Compound & Case & Theory & Remark & Lower bound on the base-10 logarithm of the uptake rate on W(110) relative to Si3N4 at 150 °C & Lower bound on the base-10 logarithm of the uptake rate on W(110) relative to Si3N4 at 250 °C & Lower bound on the base-10 logarithm of the uptake rate on W(110) relative to Si3N4 at 350 °C & Upper bound on log10 of the uptake-rate ratio, W(110) to Si3N4, at 150 °C & Upper bound on log10 of the uptake-rate ratio, W(110) to Si3N4, at 250 °C & Upper bound on log10 of the uptake-rate ratio, W(110) to Si3N4, at 350 °C \\
\hline
W(110) (bare) against a-Si3N4 terminated by NH2 at 4.3 per nm² and NH at 4.3 per nm² & initial uptake of HfCl4 after the inhibitor 1-hexyne (100 Pa; a full layer wherever it stays), precursor partial pressure 10 Pa & transition-state theory on rev-vdW-DF2//r²SCAN+rVV10 (no better than guessing on published processes) & this method missed its lab check on sticking probabilities; first steps on ideal surfaces, not a film's selectivity; one patch of a glass that a learned potential made; the limits are for a further step that takes 1 s or no time; the slab has a lower form; this approach missed its lab check on selectivity; uptake on Si3N4 may be too high; uptake on W(110) is rough & -34.7 & -31.5 & -29.3 & -28.5 & -23.9 & -20.8 \\